DFT results

interstitial-type H defect near the boundary of non-crystalline Al2O3 on non-crystalline SiO2 (3.0 Å into the amorphous Al2O3 from interface 1, bonded to 1 O at charge +1, bonded to 2 Al at charge -1) was studied in DFT (r2SCAN) (remark: one site in one model; a metastable level in HSE06; includes a wider rearrangement of the stack; the H stays a proton, with its electrons on the stack's own atoms; the same calculation in HSE06 missed its lab check), where its (0/-1) charge transition level above the a-Al2O3 VBM equals 1.75 eV.